DFT results

formula, system, method, remark, result
alpha-alumina, "silicon dopant on an aluminum site adjacent to the oxygen self-interstitial (Si_Al–O_i), charge -1", DFT (r2SCAN), -, Bader charge of Al (one atom 2.3 Å from the defect's centre) 2.52 e; Bader charge of Al (one atom 2.7 Å from the defect's centre) 2.50 e; Bader charge of O (one atom 2.7 Å from the defect's centre) -1.66 e; Bader charge of O (one atom 3.6 Å from the defect's centre) -1.67 e; Bader charge of O (one atom 3.7 Å from the defect's centre) -1.66 e; Bader charge of O (one atom 3.9 Å from the defect's centre) -1.66 e
Ta 2-mer on Si(111) with a complete CH3 termination of one CH3 on every top Si atom, "lowest form found, unreacted with the surface", HSE06+D3(BJ)//r²SCAN+rVV10, the same calculation in r2SCAN+rVV10 missed its lab check; rests on an intact structure that is metastable against reacting with the surface; a lower structure may have been missed, binding energy per atom against free atoms (positive if bound) 2.37 eV
a-HfO2 on a-InGaZn4O7, Ga atom (bonded to 5 O at 1.84 to 2.26 Å; 1.8 Å into the amorphous InGaZn4O7 from the interface) in a stack, hybrid DFT (HSE06), one small model of the interface, intrinsic-atomic-orbital (IAO) charge of Ga (ground state) 0.96 e
CoCl2(10-14), "reaction Co* + 2 Cl* + 2 THF(g) → Co vacancy + CoCl2(THF)2(g) at a top Co atom (originally bonded to 5 Cl), 1.49 nm² cell", RPBE//r²SCAN+rVV10, not checked against measurements, overall reaction energy per atom removed 0.02 eV
gas-phase dissociation Ti(vinyl)(OMe)3 → Ti(OMe)3 + C2H3, -, B2GP-PLYP-D3(BJ)//ωB97X-D3(BJ), not checked against measurements, bond dissociation energy at 0 K 2.88 eV
monoclinic (P21/c) Hf0.5Zr0.5O2 with Pb on 6.25% of the cation sites and compensating vacancies on 3.12% of the O sites, "stress-free, one quasi-random Hf15Zr15Pb2O62 cell", DFT (PBEsol), not checked against measurements, mean optical permittivity 5.31
rearranged configuration of the OH-covered amorphous InGaZnO4 surface after exchange of 6.9 OH groups per nm² for F, "removal of one surface atom as InF3(g), 1.16 nm² cell", HSE06//r²SCAN+rVV10, not checked against measurements; an upper bound; one patch of a glass that a learned potential made, "removal energy (at the easiest site found, with any ligands taken from the surface) 4.21 eV"
clean W(110), "reaction C4H11OSi* + H2O → SiMe3(OMe) + OH* at a full inhibitor layer of methoxytrimethylsilane (bound by SiMe3(OMe) → SiC4H11O* + ½ H2; 2.7 per nm²), 1.48 nm² cell, gas at 10 Pa", transition-state theory on r²SCAN+rVV10, this method missed its lab check on layers' densities and losses; some of the layer's molecules broke further as it was packed; the loss may only thin the layer, "log10 of the net rate per site in s⁻¹, ignoring competing reactions (150 °C) -1.8; log10 of the net rate per site in s⁻¹, ignoring competing reactions (250 °C) -1.5; log10 of the net rate per site in s⁻¹, ignoring competing reactions (350 °C) -1.3; log10 of the net rate per site in s⁻¹, ignoring competing reactions (450 °C) -1.2"
Mn_6/α-cristobalite SiO2(101) with 4.9 single Si–OH groups per nm², "lowest form found, unreacted with the surface", HSE06+D3(BJ)//r²SCAN+rVV10, the same calculation in r2SCAN+rVV10 missed its lab check; may include a change of the surface itself; a much lower form may have been missed; rests on an intact structure that is metastable against reacting with the surface; its magnetic state differs between methods, binding energy per atom against free atoms (positive if bound) 1.05 eV; energy to split into adsorbed clusters of 4 and 2 atoms 1.59 eV
"hydrogenated amorphous silicon carbonitride (a-SiCN:H, 39 at.% H, Si36N22C28H54 cell)", "reaction Si-H + H2O → Si-OH + H2 of one molecule with one Si-H bond, at one 1.49 Å bond picked as typical, with the attacked Si bonded to 1 H, 1 N and 2 C, and the leaving H to 1 Si", r²SCAN+rVV10, not checked against measurements; the glass is a bond-switching model, energy of the molecule beside the bond before it reacts (relative to the free gas and the empty glass) -0.66 eV
β-gallium oxide, "magnesium dopant on a gallium site adjacent to an oxygen vacancy defect (Mg_Ga–Vac_O), charge 0, spin 1/2, on the O site with 3 Ga at a mean 1.91 Å and the Ga site with 6 O at a mean 2.00 Å, about C1 symmetry, nucleus: Ga with 3 O at 1.84 to 1.87 Å, with the most spin", PBEsol on HSE06 geometries, this charge is never the stable one, quadrupole coupling eQVzz/h of ⁶⁹Ga 26.2 MHz; net spin on the atom (in its Voronoi cell) 0.391 electrons
inverse perovskite Ti3InC, r2SCAN structure, HSE06 + Boltzmann transport with a constant mean free path, the same calculation in r2SCAN missed its lab check, ordinary weak-field Hall coefficient at 295 K (negative if electron-like) 2.38 ×10⁻¹⁰ m³/C